Formula & Case & Method & Remark & (2−/0) defect level below the bottom of the conduction band [eV] & (2−/0) defect level above the top of the valence band [eV] \\
\hline
oxygen interstitial in low-density a-InGaZnO$_4$ with a density of 5.24 g cm⁻³ & peroxide-type site, coordination in charge state 0: O_a (Ga 1.93 Å, In 2.28 Å), O_b (Zn 1.96 Å, In 2.22 Å) & HISS & a learned potential made the glass; not checked against measurements, and a related check on crystals missed; one site in one model & 1.26 & 2.02 \\